First-principles data

O dangling bond (backed by one Si) near the interface of SiO2 on Si(001) under 1.5% biaxial compression, a-SiO2, 5.4 Å from interface 1, E_F at Si VBM, chemical potential from the H2 molecule
functional: HISS
remark: one site in one model; not checked against measurements
formation energy from the H-passivated site (charge 0): 3.22 eV